First-principles data

monoclinic Cd2AgCuBa2S5 (Cm) was studied in MACE-MPA-0+D3(BJ) (machine-learned potential) (remark: without LO-TO splitting), where its highest zone-center phonon equals 292 cm⁻¹.
tetragonal AuTa4 (I4/m) (+2% (110) biaxial strain, out-of-plane dimension fixed) was studied in EAM (force field) (remark: doubtful: it relaxed to a cell whose proportions differ from the given one's by over 8%; without LO-TO splitting), where its highest zone-center phonon equals 140 cm⁻¹.
Within r²SCAN+D3(BJ), alpha-krypton(II) fluoride (I4/mmm) (remark: without LO-TO splitting) is found to have a highest zone-center phonon of 501 cm⁻¹.
VRh2Ni (P4/mmm) was studied in r2SCAN (remark: without LO-TO splitting), where its highest zone-center phonon equals 256 cm⁻¹.